Calculated properties

BEEF-vdW run on tetragonal copper indium telluride (CuInTe2) (I-42d), substitutional Sr impurity at the In site (Sr_In), on 1 of 8 sublattice sites finished: calculated E_LUMO − E_HOMO = 0.000 eV
mBEEF run on ordered Zr0.25Ti0.75Te2, substitutional As impurity at the Te site (As_Te) (next to 3 Ti) in a sheet, on 1 of 24 sublattice sites finished: calculated E_LUMO − E_HOMO = 0.000 eV
PBEsol run on tetragonal NiBa3N2O (P4/mmm), substitutional P impurity at the N site (P_N), on 1 of 8 sublattice sites (remark: doubtful: the moment doesn't fit the electron count, so bands are partly filled on this k-mesh) finished: calculated E_LUMO − E_HOMO = 0.000 eV
LDA run on Ga7As6Sb (Cm), Ge substituting for As (site 1 of 3), 1 in 12 finished: calculated E_LUMO − E_HOMO = 0.000 eV